Simulation summary

formula & space group & system & theory & remark & result \\
\hline
freestanding HfO$_{2}$ membrane with (101) faces and 12 cation layers, derived from the polar oIII polymorph (Pca2_1) & - & c as the polar axis, uptake of 3 H$_{2}$O per surface plus transfer of 1 H⁺ from the positive to the negative surface, cell area 36 Å² & r2SCAN+rVV10 & not checked against measurements; some molecules are loosely bound and turn easily; sensitive to the arrangement of H; the k-mesh can miss a band edge & EA (bulk band edge, positive polar face) 2.05 eV; E$_{ea}$ relative to the bulk conduction-band edge (negatively polarised face) 0.87 eV \\
3C-SiC:In (F-43m, [In] = 1.8×10²¹ cm⁻³, 3.7% of C sites) & - & periodic dopants in charge state q = 0, undoped lattice parameters from r2SCAN, w/o SOC & LAK on r2SCAN geometries & not checked against measurements & root-mean-square matrix element for hole scattering by dopants, multiplied by the cell volume, at wavevector transfer 0.83 Å⁻¹ and 0.26 eV from the band edge 26 eV Å³ \\
[Fe(NH$_{3}$)$_{6}$]²⁺ in aqueous solution & - & six-coordinate octahedral, quintet spin state & ωB97M-V/SMD//B3LYP-D4 with no outer waters & - & Fe IAO atomic charge 1.38 e; IAO group charge q(NH₃), mean per ammine ligand 0.10 e; IAO partial charge of the most positively charged hydrogen atom 0.325 e; spin population ρ$_{s}$(Fe) 3.77 \\
YRh$_{2}$Si & #194 & structure optimized with r2SCAN & r2SCAN+SOC & - & average Fermi velocity 4.98 ×10⁵ m/s \\
clean (0001)-oriented α-Al$_{2}$O$_{3}$ slab & - & etch step *OH + *OH → *O + H2O(g) (H2O forming from OH and a neighbouring OH; once the site has reacted with 2 HCl), surface unit cell of 1.37 nm² & ωB97M-V//r2SCAN+rVV10 & not checked against measurements & E$_{des}$ of the gaseous product 1.36 eV \\
reaction Ti(CH3CH(CH3)O)(NH)* → Ti(CH3CH(CH3)O)* + NH* on N/Ti-terminated TiN(100) & - & - & optB88-vdW//rev-vdW-DF2 & this method puts whole depositions too far uphill & ΔE$_{r}$ (each adsorbed species calculated separately) 2.40 eV \\
m-HfO$_{2}$ (P21/c) with Zr on 75% of cation sites, arranged so the dopants fill neighbouring cation planes in turn, the planes normal to the polar phase's b axis & - & unstrained Zr$_{24}$Hf$_{8}$O$_{64}$ supercell & r2SCAN+rVV10 & - & density (ρ) 6.916 g/cm^3; ω$_{eff}$ of the polar phonons 349 cm^-1 \\
one HCl molecule on free-standing pristine hexagonal bilayer SiO2 & - & at the transition state for passing through & r2SCAN+rVV10 & - & theoretical E$_{g}$ at Γ (84-atom periodic sheet) 5.80 eV \\
a-InGaZnO$_{4}$ at a low density of 4.75 g/cm³ & - & Ga atom (bonded to 4 O; 3.73 Å from the defect) at an O vacancy holding one H (charge -1; as H on metal; the missing O was bonded to 2 In, 1 Ga and 1 Zn; nearest metals Ga at 1.7 Å, Zn at 2.6 Å, In at 2.6 Å, In at 3.0 Å and Zn at 3.4 Å) & LAK on r2SCAN geometries & such values missed their lab check; a learned potential made the glass; it may ionize in a larger cell; metals trap two of the electrons, and in HSE06 such forms are almost never as stable as charge +1; includes a lasting rearrangement of the glass & ⁷¹Ga quadrupolar coupling constant C_Q -25.3 MHz \\
Sn on Ga's site with added F near the interface of amorphous Al2O3 on amorphous InGaZnO4 & - & 0.6 Å into the amorphous InGaZnO4 from interface 1 & HISS & one site in one model; a metastable level in HSE06; includes a wider rearrangement of the stack; the same calculation in HSE06 missed its lab check & defect level (+2/+1) above E$_{V}$ of a-InGaZnO$_{4}$ 1.96 eV; defect level (+1/0) above E$_{V}$ of a-InGaZnO$_{4}$ 1.40 eV \\
aqueous cleavage of the Si-Si bond of SiH2(OH)-SiH2CH3 (a cluster model of carbon-doped silicon) by HF2⁻ & - & with 3 extra explicit water molecules and 1 M etchant, via an associative route & PBE0-D3(BJ)/SMD//B3LYP-D4 & this method missed its lab check & ΔG(separated reactants → reactant complex) at 25 °C 19.2 kJ/mol; ΔG of TS1 for Si-F bond formation at 25 °C with respect to the separate reactants 63.8 kJ/mol; ΔG$_{IM}$ relative to the sum of the isolated reactants (adduct intermediate, T = 25 °C) 39.2 kJ/mol; free energy of the second transition state (Si–Si bond breaking, 2 hydrogen transfers) with respect to the isolated reactants at 25 °C 92.5 kJ/mol; Gibbs free energy change from the separated reactants to the product complex at 25 °C -85.2 kJ/mol \\
the gas-phase dissociative ionization e⁻ + Hguan → CH3CHNC(N(CH3)2)NHCH(CH3)2 + CH3⁺ + 2 e⁻ & - & parent molecule: N,N'-diisopropyl-N'',N''-dimethylguanidine & r2SCAN-D4//ωB97X-D3(BJ) & - & thermochemical threshold at 0 K 12.95 eV \\
gas-phase reaction ZnMe(OMe) → Zn(OMe) + Me & - & - & a collision-limit estimate on PBE0-D3(BJ) & not checked against measurements & upper-limit estimate of log10(k$_{∞}$ / s⁻¹) at T = 200 °C -15.9; upper-limit estimate of log10(k$_{∞}$ / s⁻¹) at T = 300 °C -10.0; upper-limit estimate of log10(k$_{∞}$ / s⁻¹) at T = 400 °C -5.8 \\
gas-phase reaction GaBr3(thf) → GaBr3 + THF & - & thf: tetrahydrofuran & PBE0-D3(BJ) & - & reactant Ga-O distance to the leaving group 2.016 Å; total Mayer-Wiberg bond order to the leaving ligand 0.37; relaxed force constant of the dissociating bond 107 N/m; Σq_Bader over the atoms of the leaving ligand, reactant state 0.09 e; electronic dissociation energy to frozen fragments 138 kJ/mol \\
an O vacancy with 2 N in place of 2 O beside it near the interface of amorphous HfO2 on amorphous InGaZn4O7 & - & 0.6 Å into the amorphous InGaZn4O7 from interface 1 & r2SCAN meta-GGA & one site in one model; shallow levels aren't counted; the defect moves or rebonds away from this site; includes a wider rearrangement of the stack & stable charge state at the VBM of amorphous InGaZn$_{4}$O$_{7}$ 4 e; stable charge q with the Fermi energy at the amorphous InGaZn$_{4}$O$_{7}$ conduction-band edge 2 e \\
4H-SiC & - & F$_{\mathrm{C}}$-V$_{\mathrm{Si}}$, 4H polytype, charge -3, C1 symmetry, atom: the defect's F, with 1 Si as neighbours & PBEsol at r2SCAN's lattice & - & highest single-atom vibrational wavenumber with all other atoms frozen 591 cm^-1 \\
amorphous In-Ga-Zn-O (In:Ga:Zn = 1:3:2) & - & Ga atom (bonded to 5 O; 3.51 Å from the defect) at interstitial H (charge -1; as H on metal; nearest metals In at 1.8 Å, Ga at 2.7 Å, Ga at 2.7 Å, Zn at 2.8 Å and Zn at 2.9 Å) & r2SCAN meta-GGA & such values missed their lab check; a learned potential made the glass; usually not the lowest form at this charge & ⁷¹Ga quadrupolar coupling constant C_Q -15.5 MHz; asymmetry η$_{Q}$ of the quadrupole coupling tensor 0.11 \\
beta-Si$_{3}$N$_{4}$ & #176 & Ge$_{\mathrm{Si}}$-V$_{\mathrm{N}}$, charge -2, spin 1/2, on the N site with 3 Si at a mean 1.74 Å, about Cs symmetry, nucleus: Si with 3 N at 1.75 to 1.80 Å and 1 Ge at 2.43 Å, 2.43 Å from the atom with the most spin, mean of 2 alike & PBEsol on HSE06 geometries & the isotropic part lacks core polarization & isotropic HFCC of ²⁹Si -153 MHz; anisotropic part b of the silicon-29 hyperfine interaction (where A∥ = a + 2b) -9.33 MHz \\
rutile SnO2 & P42/mnm & vacancy of Sn, charge -3, spin 1/2, about C1 symmetry, nucleus: Sn with 6 O at 1.94 to 2.10 Å, 4.74 Å from the atom with the most spin & DD-PBE0 on HSE06 geometries & the isotropic part lacks core polarization & isotropic ¹¹⁹Sn hyperfine coupling constant A$_{iso}$ 12.3 MHz; ¹¹⁹Sn dipolar hyperfine coupling T (A∥ = a$_{iso}$ + 2T) -1.07 MHz \\
the aqueous cleavage of the Sn-N bond of Sn(OH)3-NHSn(OH)3 (a cluster model of the oxidised surface of a nitride of Sn) by H3PO4 & - & 3 further explicit waters, etchant at 1 mol/L, a path on which the metal first binds the new group & ωB97M-V/C-PCM//B3LYP-D4 & this method missed its lab check; the change with temperature is unreliable; rough, as its top isn't a saddle; the metal has fewer neighbors than in many solids, so may react far more easily than its film; the metal may hold too few waters; ωB97M-V's barriers on metals are below measured ones; forms with a further bridge, which can be much lower, were left out & lg(k/s⁻¹) per bond from Eyring theory at 80 °C and c(etchant) = 1 mol/L 4.3; lg(k/s⁻¹) per bond from Eyring theory at 160 °C and c(etchant) = 1 mol/L 6.0 \\
gaseous Si(CF3)⁻ & - & triplet, anion of: (trifluoromethyl)silicon & r2SCAN-D4//ωB97X-D3(BJ) & the singlet is spin-contaminated, so the true gap is probably about twice this & electronic energy difference (singlet minus triplet) 0.18 eV \\
monoclinic ZrO$_{2}$ & #14 & Cl$_{\mathrm{O}}$ defect, charge +1, on the O site with 3 Zr at 2.05 to 2.16 Å, atom: Zr with 6 O at 2.04 to 2.25 Å and 1 Cl at 2.63 Å, 2.6 Å from the defect & r2SCAN meta-GGA & - & ground-state q$_{Bader}$(Zr) 2.63 e; Bader charge difference Δq of Zr (defective minus pristine crystal) -0.03 e \\
GaN & - & W$_{\mathrm{Ga}}$ defect, overall spin moment 0 μB when the defect charge is +3, 1 μB when it is +2 & DD-r2SCAN & such barriers missed their lab check, and real ones can be far lower & activation barrier for capture of an electron at charge +3, Marcus model 0.71 eV; classical barrier to hole trapping by the defect in charge state +2, from configuration-coordinate curves 0.36 eV; Marcus hole-capture barrier, q = +2 0.35 eV \\
clean (110) surface of molybdenum & - & reaction Mo-[C5H13O2Si]* + MoO2Cl2 → Mo-MoOCl2(O[C5H13O2Si])* at a full inhibitor layer of trimethoxy(propyl)silane (bound by Si(nPr)(OMe)3 → SiC5H13O2* + CH2O* + ½ H2; 2.0 per nm²), supercell area 1.54 nm², p$_{gas}$ = 10 Pa & transition-state theory on r2SCAN+rVV10 & not checked against measurements; from a constrained structure, not a true saddle; the adsorbed precursor is ionized, so this holds only at about one per cell; the product can fall back, so it assumes a further step that takes 1 s; the top may be a constrained point on the way into the layer; with estimated vibrations & log10 of the net turnover frequency in s⁻¹ at 250 °C, neglecting competing reactions 4.2; log10 of the net turnover frequency in s⁻¹ at 400 °C, neglecting competing reactions 3.2; log10 of the net turnover frequency in s⁻¹ at 550 °C, neglecting competing reactions 0.1 \\